Simulation summary

formula  symmetry  theory  bulk modulus [GPa]  observed
orthorhombic Ga₂In₂As₃Sb  Amm2  MACE-MPA-0 (machine-learned potential)  50  -
Ge3Sn3N8  C2  MACE-MPA-0 (machine-learned potential)  145  -
monoclinic Ti₂Nb₃HfC₆  C2/m  PET-OMat-S (machine-learned potential)  260  -
rhombohedral scandium aluminate  R-3  DFT-LDA  223  ScAlO3 (orthorhombic perovskite, Pnma): bulk modulus 232 GPa (298 K)
CoAgCu2  P-6m2  EAM (force field)  121  -
tetragonal Cu₄WTi₃  I4mm  EAM (force field)  130  -
monoclinic Al₂InSc₂N₅  C2/m  SevenNet-l3i5 (machine-learned potential)  186  -
monoclinic In₃Al₃AsP₂Bi₃  Cm  r2SCAN+rVV10  55  -
zinc-blende GaP  F-43m  DFT (PBE)  78  bulk modulus 89 GPa (cubic)
orthorhombic Ti₂ZrN₃  Immm  PET-OMat-S (machine-learned potential)  247  -
B2 RhAl  Pm-3m  DFT (PBEsol)  213  -
Zr2RuPtNi2Si4  C222  MACE-MPA-0 (machine-learned potential)  184  -
monoclinic NbTaLi₂N₄  C2/m  MACE-MPA-0 (machine-learned potential)  136  -
hexagonal LiNa₂SbO₄  P-6m2  MACE-MPA-0 (machine-learned potential)  61  -
monoclinic Hf₃Ge₂SiN₈  C2/m  SevenNet-l3i5 (machine-learned potential)  202  -
Fe2CoPt3Ni2  Fmm2  PET-OMat-S (machine-learned potential)  184  -
rhombohedral SnSb₂S₂Te₂  R3m  optB88-vdW  35  -
triclinic Zn₁₀S₆TeSe₃  P1  Stillinger-Weber (force field)  82  -
monoclinic Nb₃Ta₅C₂N₂  Pm  PET-OMat-S (machine-learned potential)  233  -
Al2InB3As6  Cm  PET-OMat-S (machine-learned potential)  78  -
rhombohedral zinc silicon nitride  R3m  PET-OMAD-S (machine-learned potential)  182  -
rhombohedral CoTi₅  R-3m  PET-OMat-S (machine-learned potential)  120  -
cubic ordered Al₀.₇₅In₀.₂₅  Pm-3m  DFT (PBE)  59  -
L12 PdNi₃  -  MACE-MPA-0 (machine-learned potential)  193  -
orthorhombic ZnCd₃Te₂Se₂  Amm2  Stillinger-Weber (force field)  52  -
trigonal HgCdSeTe  P3m1  DFT (PBEsol)  45  -
rhombohedral Zr₂Hf₅N₇  R-3m  PET-OMat-S (machine-learned potential)  246  -
monoclinic Sb₄As₂PNF₂  Cm  PET-MAD-S 1.6 (machine-learned potential)  18  -
rhombohedral Hf₃S₅Se  R3  PET-OMat-S+D3(BJ) (machine-learned potential)  38  -
orthorhombic diindium pentatelluride  Cmc2₁  PET-MAD-S 1.6+D3(BJ) (machine-learned potential)  19  -
trigonal ZrPI  P3m1  r2SCAN+rVV10  30  -
monoclinic ordered CdAs₁.₅P₀.₅  C2  PET-OMAD-S (machine-learned potential)  43  -